Task: estimate the ωB97X-D3(BJ) result for the transition state of the gas-phase protolysis Mo((CH3)3CN)2Cl2 + HI → Mo((CH3)3CN)2ClI + HCl (S = 0 pathway).
Answer: d(H–Cl) of the forming bond 1.66 Å and MBO(H···Cl) for the bond being formed 0.32

Q: What does r²SCAN give for P on N's site next to interstitial N in wurtzite GaN in P63mc (charge 0, Cs symmetry, local vibrational mode: the 2nd highest of 4)?
A: The ν_harm(¹⁵N) − ν_harm(¹⁴N) for isotopic substitution of the defect N is -13.5 cm-1.

Task: estimate the HISS result for the Mg_Si–C_i pair in 4H-SiC (at the k site of Si, total magnetic moment 0 μ_B for q = 0 and 1 μ_B for q = -1) (remark: such values missed their lab check).
Answer: vertical emission energy for radiative capture of an electron by the defect in charge state 0 0.78 eV, E_opt (vertical), electron photoionization to the conduction band from charge -1 2.39 eV, Eem^vert (h⁺ capture, initial q = -1) 1.29 eV and vertical photoionization energy for hole emission from charge state 0 2.90 eV

Task: estimate the r²SCAN ΔSCF on r²SCAN+rVV10 geometries result for a surface Hf atom (bonded to 7 O; 1.8 Å below the adsorbate-free surface's top heavy atom) beside intact adsorbed AlMeCl2 on hydroxylated monoclinic HfO2(-111), with 2.3 terminal OH and 2.3 bridging OH per nm² (coverage 0.76 per nm²) (remark: its lab check passed, but had no case like this; its calibration, in a metal, may not carry over; a bond of the surface opens; less sure for a transition metal in a compound).
Answer: BE(Hf 4f7/2) relative to E_vac of the surface prior to adsorption (single-line experimental calibration) 21.47 eV

Q: What does r²SCAN+rVV10 give for a free-standing (110)-cut membrane of rutile-structured TiO2 (P42/mnm) comprising 6 cationic layers ((2×1) surface supercell, unpassivated, 1 Zn_Ti + 1 V_O per 38 Å², dopants in the central layers) (remark: not checked against measurements)?
A: The dopant-induced mean bond-vector change of cation layer 1 (counted from each surface and averaged over both faces) is 0.01 Å, the dopant-induced mean bond-vector change of cation layer 2 (counted from each surface and averaged over both faces) is 0.04 Å and the dopant-induced mean bond-vector change of cation layer 3 (counted from each surface and averaged over both faces) is 0.29 Å.

Q: What does r²SCAN+rVV10 give for a neutral Bi atom on Si's site in 2×1-reconstructed, hydrogen-passivated silicon (001) surface under −3.0% epitaxial strain (periodic cell with a 2.22 nm² cross section)?
A: The mean length of the Bi atom's bonds to the host (in the second atomic layer) is 2.69 Å and the mean length of the Bi atom's bonds to the host (in the top atomic layer, without that site's H) is 2.69 Å.

Task: estimate the B3LYP-D4/C-PCM result for the wet-etch step in which aqueous HF2⁻ breaks the Si-O bond of the SiO2 cluster model Si(OH)2F-OSiH3 (2 extra explicit H2O, [etchant] = 1 M, associative pathway) (remark: this method missed its lab check; rough, as its top isn't a saddle).
Answer: Gibbs free energy at 25 °C of the upper point relative to the lower point (points taken from the ωB97M-V barrier) 41.2 kJ/mol

Q: What does RPBE+D4 give for palladium at the coincidence interface joining Cu(111) to a graphene bilayer (0.66 nm² per solute atom, 12:13 coincidence of surface unit cells, 16.1° in-plane rotation, strain in graphene of -1.5% and -1.5%) (remark: the same calculation in r2SCAN missed its lab check; an idealized interface, with no sites tried inside the graphene)?
A: The change in ideal work of separation per segregant atom, Rice-Wang thermodynamic model, segregant on the Cu fracture surface (negative if embrittling) is 0.07 eV.

Q: What does r²SCAN+rVV10 give for a slab model of the monoclinic Hf0.5Zr0.5O2 (001) surface (P21/c, free-standing, 6 cation layers) (Hf and Zr in alternate planes, 2×1 cell, bare, doped with 1 Ge for Hf per 53 Å² cell, dopants in the middle layers) (remark: not checked against measurements; its sign can depend on which middle layer the dopants took)?
A: The ΔE_vac(doped) − ΔE_vac(undoped), both taken as the originally higher-E_vac face minus the originally lower one is 0.18 eV.

Q: What does r²SCAN+rVV10 on r²SCAN geometries give for one impact of a neutral 5 eV Cl atom on clean β-Si3N4 (0001) surface after reconstruction (incident along the normal, aimed at a point 0.1 Å from the highest Si atom, on a line that passes 0.10 Å from Si 0.6 Å below the top and 1.66 Å from N at the top, slab at 0 K, at the moment of the greatest force on the projectile) (remark: not checked against measurements; one trajectory, not a mean)?
A: The potential energy with respect to the substrate at rest and the projectile at infinite separation is 2.73 eV.

Q: What does HSE06 ΔSCF on r²SCAN+rVV10 geometries give for a Hf atom (bonded to 4 Cl, and to 2 O of the surface) of intact adsorbed HfCl4 on a-SiO2 terminated by OSi(CH3)3 (2.1 nm⁻²) and OH (2.1 nm⁻²) (adsorption density 0.69 nm⁻²) (remark: not checked against measurements; one small patch, and a learned potential made the glass; the surface is metastable, as it has a lower form; less sure for a transition metal in a compound)?
A: The hafnium 4f7/2 core-electron binding energy shift (ΔCEBE) from Hf bonded to 4 Cl in gaseous HfCl4 is -2.10 eV.

Task: estimate the r²SCAN+rVV10 result for HfCp(NMe2)3 adsorbed on a free monolayer of WS2 (coverage 0.72 per nm², intact).
Answer: net Bader charge of the adsorbate 0.03 e and adsorption-induced vacuum level shift -0.19 eV

Q: What does r²SCAN give for the Ga_Al–Ge_Al pair in alpha-Al2O3 in R-3c, no. 167 (charge -1, atom: Ge with 6 O at 2.07 to 2.30 Å, part of the defect)?
A: The net Bader charge on Ge in the ground state is 1.36 e.

Task: estimate the HSE06 at r²SCAN's lattice result for Sb on Ge's site next to Si on Ge's site in rutile GeO2 in P42/mnm (charge +1, C2v symmetry).
Answer: interatomic distance d_Si–O from the defect Si, averaged over 4 adjacent O atoms 1.784 Å

Q: What does rev-vdW-DF2 give for the reaction AlH(CH3)2* → AlH(CH3)* + CH3* on Al/Ni-terminated NiAl(110) precovered with 2.4 dmap per nm² (1.64 nm² cell, dmap: 1-dimethylamino-2-propoxide) (remark: this method missed its lab check on clean surfaces' barriers; the layer rearranges into a higher form than its reference, and a lower one may exist; an adsorbed state may be short-lived; the layer has a lower arrangement that the search missed)?
A: The forward barrier Ea,fwd, referenced to the adsorbed reactant is 0.76 eV.

Q: What does binary-encounter-Bethe (BEB) theory on G0W0 levels//ωB97X-D3(BJ) give for gaseous Au(OH) (name: hydroxogold) (remark: not checked against measurements)?
A: The electron-impact ionization rate constant (Maxwellian EEDF, Te = 2 eV) is 2.7e-16 m³/s, the electron-impact ionization rate constant (Maxwellian EEDF, Te = 3 eV) is 2.2e-15 m³/s, the electron-impact ionization rate constant (Maxwellian EEDF, Te = 5 eV) is 1.3e-14 m³/s and the electron-impact ionization rate constant (Maxwellian EEDF, Te = 10 eV) is 6.6e-14 m³/s.

Task: estimate the r²SCAN+rVV10 result for the band of the Ge-H stretch of GeH3 bonded to Si (4 modes per cell) at the reacting site after the step Ge2H6(g) → GeH3* + GeH3* (at two top atoms that face each other across a trough (bare Si and bare Si)) on otherwise hydrogen-covered silicon (110) face (lateral cell size 1.3 nm²) (remark: the product may have lower forms).
Answer: intensity-weighted mean harmonic frequency 2135 cm-1, anharmonic wavenumber estimated from a Morse potential 2058 cm-1 and harmonic freq. (deuterated, H → D) 1518 cm-1

Q: What does RPBE//rev-vdW-DF2 give for the dissociation step *HCOOH → *HCO + *OH on O/Mo(110) with 10.7 O atoms per nm² already on the surface (simulation cell of 1.12 nm² in the surface plane) (remark: the layer has a lower arrangement that the search missed; the barrier may be far too high, as the path may not begin at the reactant's lowest pose; counts from the reactant's rearranged layer; the top may be too high, as its layer is in a higher form than the reactant's; any barrier to entering the layer is left out)?
A: The transition-state energy relative to the gas-phase reactant is 0.54 eV.

Task: estimate the rev-vdW-DF2 on r²SCAN+rVV10 geometries result for the reaction Ga-O + H2 → Ga-H + H-O of one molecule with one Ga-O bond in amorphous phase of Ga2O3 (attack at the Ga of one GaO5 unit, 1.84 Å bond taken as typical, leaving O shared by 3 Ga at 99° and 129° to this bond) (remark: barely checked against measurements; a learned potential made the glass; other bonds change too; probably about 0.2 eV too low, to judge by coupled cluster on molecules; the search is unsure in glasses with a metal; reducing the cations instead may be far more favourable; the attacked bond doesn't fully break).
Answer: barrier height ΔE‡ relative to the infinitely separated molecule and glass 2.22 eV and activation barrier ΔE‡ referenced to the molecule's most stable precursor state at the bond 2.09 eV

Task: estimate the r²SCAN with semicore states result for a Ga atom (bonded to 4 O at 1.80 to 1.87 Å) (the lower in coupling of 2 such) in amorphous indium-gallium oxide (1:2 In:Ga) (undefected host, quenched structure no. 8) (remark: such values missed their lab check; a learned potential made the glass).
Answer: nuclear quadrupole coupling constant C_Q of ⁷¹Ga 14.6 MHz

Q: What does harmonic transition-state theory on optB88-vdW//rev-vdW-DF2 give for the reaction CH2CCH(CH2)O* → CH2CH(O)CCH* + H* on Rh(100) (remark: the same calculation in rev-vdW-DF2 missed its lab check on barriers)?
A: The log10(k1/s⁻¹), forward step, T = 200 °C is 10.6, the log10(k1/s⁻¹), forward step, T = 300 °C is 11.1, the log10(k1/s⁻¹), forward step, T = 400 °C is 11.4 and the log10 of the reverse rate coefficient in s⁻¹ per surface site at 300 °C, for unit coverages of the reacting species is 6.9.

Q: What does LDA give for a bilayer of MoSSe (S-Mo-Se from the bottom) on MoSSe (Se-Mo-S from the bottom) sliding from AbA BcB to AbA CaC stacking (1 GPa out-of-plane compression, bottom-to-top site notation, anions capitalized) (remark: not checked against measurements)?
A: The lattice constant set equal to that of the freestanding monolayer is 3.182 Å, the electrostatic potential step change (top − bottom, in vacuum) is 237.3 mV, the 2D switchable OOP polarization (half the absolute change in dipole moment per area) is 1.051 pC/m, the sliding barrier ΔE is 28.69 meV per unit cell, the sliding energy barrier per unit area is 3.273 meV/Å^2 and the maximum lateral force per unit area during interlayer sliding is 906 MPa.

Q: What does r²SCAN+rVV10//rev-vdW-DF2 give for the dissociation of adsorbed Si3H8 into adsorbed SiH3SiH2 and SiH3 on the Ni/Si-terminated NiSi(111) surface bearing 1.9 acetylacetonate (acac) per nm² (1.54 nm² cell, acac: acetylacetonate) (remark: the same calculation in rev-vdW-DF2 missed its lab check on clean surfaces' barriers; an adsorbed state may be short-lived; the surface itself rearranges; only an estimate, as no saddle converged)?
A: The forward barrier Ea,fwd, referenced to the adsorbed reactant is 0.46 eV.

Q: What does CCSD(T)//ωB97X-D3(BJ) give for gaseous SnCl2(NEtMe) (name: dichloro(ethylmethylamido)tin) (remark: not checked against measurements; the ion is at best metastable)?
A: The AIE is 7.81 eV.

Task: estimate the GGA-PBEsol result for an isolated Ni adatom at the B-type step (triangular microfacet) on Au(111) (remark: the adatom is metastable, as it's lower once it enters or rearranges the surface).
Answer: energy at the lower step edge relative to the terrace -0.812 eV

Task: estimate the r²SCAN+rVV10 result for wurtzite GaN alloyed with Ca and Si at 8.33% and 8.33% of the cation sites, respectively ((0001) layer biaxially strained by -2%, one Ga40Ca4Si4N48 quasirandom cell, no configurational averaging).
Answer: average AIM (Bader) charge of N -1.76 e

Task: estimate the ωB97M-V/SMD//B3LYP-D4 result for the aqueous cleavage of the Hf-O bond of Hf(OSiH3)2(OH)-OSiH3 (a cluster model of a silicate of Hf) by HF2⁻ (3 further explicit waters, etchant at 1 mol/L, a path on which the metal first binds the new group) (remark: this method missed its lab check; the metal has fewer neighbors than in many solids, so may react far more easily than its film; the metal may hold too few waters; ωB97M-V's barriers on metals are below measured ones; forms with a further bridge, which can be much lower, were left out).
Answer: ΔG‡(25 °C, largest rise from reactants or any earlier minimum) 63.9 kJ/mol and base-10 logarithm of the per-bond Eyring rate in s⁻¹ at 25 °C and an etchant concentration of 1 mol L⁻¹ 1.6

Task: estimate the ωB97M-V/C-PCM//B3LYP-D4 result for Si-C oxidation in Si(OH)2F-CH2SiH3 (SiC or SiCO cluster model) by H2SO5, aqueous (microsolvated by 3 additional waters, 1 M etchant with its components preassociated, oxidation via a stepwise route) (remark: this method missed its lab check; the change with temperature is unreliable; probably too high, as this functional overestimates saddles with a long O-O bond).
Answer: log10 of the Eyring rate constant per bond (s⁻¹) at 80 °C and 1 M preassociated etchant -10.7 and log10 of the Eyring rate constant per bond (s⁻¹) at 130 °C and 1 M preassociated etchant -9.2

Q: What does harmonic transition-state theory on RPBE//rev-vdW-DF2 give for the reaction Hf(CH3O)(MeCp)2(CH3)* → Hf(CH3O)(MeCp)2* + CH3* on Hf/N-terminated HfN(100) (remark: DFT didn't follow the whole path; the reactant is unbound in this method, so this means little)?
A: The log10(k1/s⁻¹), forward step, T = 200 °C is 1.6, the log10(k1/s⁻¹), forward step, T = 300 °C is 3.4 and the log10(k1/s⁻¹), forward step, T = 400 °C is 4.7.

Q: What does HSE06+D3(BJ) give for Mo on Si's site near the interface of amorphous SiO2 on monolayer MoS2 (4.2 Å into the amorphous SiO2 from interface 2, at a site bonded to 4 O) (remark: one site in one model; this method missed its lab check)?
A: The isotropic 95Mo hyperfine splitting constant of the atom bearing the most spin density, in the 0 charge state is 87.0 MHz.

Q: What does RPBE+D4 give for copper at the coincidence interface joining Ir(111) to a graphene bilayer (0.83 nm² per solute atom, 13:16 coincidence of surface unit cells, 13.9° in-plane rotation, strain in graphene of -0.5% and -0.5%) (remark: the same calculation in r2SCAN missed its lab check; an idealized interface, with no sites tried inside the graphene)?
A: The W_sep(with solute) − W_sep(clean) per solute atom (Rice-Wang, solute on the graphene fracture surface) is 3.48 eV.

Q: What does r²SCAN give for monoclinic (P21/c) ZrO2 with Al on 3.12% of the cation sites and Cl on 1.56% of the anion sites (stress-free, one quasi-random Zr31AlO63Cl cell) (remark: not checked against measurements)?
A: The pseudocubic lattice parameter, shortest axis is 5.163 Å, the bpc (apc ≤ bpc ≤ cpc) is 5.205 Å and the longest pseudocubic lattice parameter is 5.367 Å.